Compound  Space group  experiment  Method  Result
trigonal Pb4I3Br5  P3m1  -  r2SCAN shifted to the HSE06 gap + spin-orbit coupling  ordinary refractive index at 589 nm 2.66; refractive index n_c at 589 nm 2.50
rhombohedral RbBiTeSe  R3m  -  r2SCAN+rVV10 shifted to the HSE06 gap  ordinary refractive index at 589 nm 4.43; refractive index n_c at 589 nm 3.45
triclinic Pr2MoB2O9  P-1  -  r2SCAN shifted to the HSE06 gap  refractive index at 589 nm at 19° to the c axis 1.90; RI at 589 nm (vibration direction 34° from a) 1.94; principal refractive index at 589 nm (31° from b) 1.99
orthorhombic GeO (germanium(II) oxide)  Imm2  GeO (amorphous): refractive index 1.78  r2SCAN+rVV10 shifted to the HSE06 gap  n (E ∥ a, λ = 589 nm) 2.33; refractive index along the b axis at 589 nm 1.99; refractive index n_c at 589 nm 2.01
orthorhombic La2GdSbO7  Imma  -  r2SCAN shifted to the HSE06 gap  n (E ∥ a, λ = 589 nm) 1.99; refractive index along the b axis at 589 nm 2.01; refractive index n_c at 589 nm 2.00
monoclinic Cs2BaNpSe4  P2/m  -  r2SCAN+rVV10 shifted to the HSE06 gap  refractive index at 589 nm at 45° to the c axis 2.25; RI at 589 nm (vibration direction 28° from a) 2.52; refractive index along the b axis at 589 nm 2.58
Rb2Pu3O8(TeO3)2  P-1  -  r2SCAN shifted to the HSE06 gap  refractive index at 589 nm at 5° to the c axis 1.94; principal refractive index at 589 nm (31° from b) 2.00; RI at 589 nm (vibration direction 15° from a) 2.10
monoclinic Rb2TcBr4F2  C2/m  -  r2SCAN+rVV10 shifted to the HSE06 gap  n(589 nm) nearly ⊥ bc 1.72; refractive index at 589 nm at 9° to the c axis 2.04; index of refraction at 589 nm for light polarized almost perpendicular to the ac-plane 2.05
triclinic C18H12F4I2N2  P-1  -  r2SCAN+rVV10 shifted to the HSE06 gap  RI at 589 nm (vibration direction 43° from a) 1.57; refractive index at 589 nm at 49° to the c axis 1.87; RI at 589 nm (vibration direction 47° from a) 2.13
monoclinic SrPuO2Cl  P2_1/m  -  r2SCAN shifted to the HSE06 gap  RI at 589 nm (vibration direction 54° from a) 1.92; refractive index at 589 nm at 35° to the c axis 2.00; refractive index along the b axis at 589 nm 2.17
tetragonal C24H20AsI  I-4  -  r2SCAN+rVV10 shifted to the HSE06 gap  ordinary refractive index at 589 nm 1.98; refractive index n_c at 589 nm 1.88
trigonal NaTlPuF6  P-31c  -  r2SCAN shifted to the HSE06 gap  ordinary refractive index at 589 nm 1.53; refractive index n_c at 589 nm 1.51